Computed values

Crystal & System & Theory & Remark & Areal number density of film Hf to electrode Ti contacts [per nm²] & Shortest Hf(film)–Ti(electrode) distance [Å] & Mean interfacial bond length between film Hf and electrode Ti [Å] \\
\hline
a shorted capacitor of polar (Pca21) Hf0.5Zr0.5O2 (001) on Ti-ended TiN(111) and under Nb-ended NbN(111) & 8 cation planes thick, ordered alloy, rock-salt TiN and rock-salt NbN strained to fit the film, abrupt single-domain model, polarization counted from cubic fluorite, polarized toward the top interface, at the interface that the polarization points away from & r²SCAN+rVV10 & not checked against measurements; an electrode reconstructed & 12.6 & 2.92 & 3.39 \\